Computed values

HSE06-D3(BJ) on r2SCAN+rVV10 geometries gives a bilayer of GaSe-type GaInSe2 (Se-Ga-In-Se from the bottom) on SnSe2 sliding from AbC AccA to AbC BaaB stacking (sites lettered from the bottom, anions in capitals, strained to a common lattice) (remark: not checked against measurements) a change in the electrostatic potential rise from the vacuum below to the vacuum above of -57.3 mV and a switchable 2D polarisation (half the magnitude of the change in vertical dipole per unit area) of 0.254 pC/m.

HSE06-D3(BJ) on r2SCAN+rVV10 geometries predicts that a bilayer of GaSe-type Ga2SeTe (Te-Ga-Ga-Se from the bottom) on SnSe2 sliding from AbC AbbA to AbC BccB stacking (stacking order: bottom → top, anions: uppercase, in-plane lattices: strained to match) (remark: not checked against measurements) has a change in the electrostatic potential rise from the vacuum below to the vacuum above of -1.9 mV and a switchable 2D polarisation (half the magnitude of the change in vertical dipole per unit area) of 0.008 pC/m.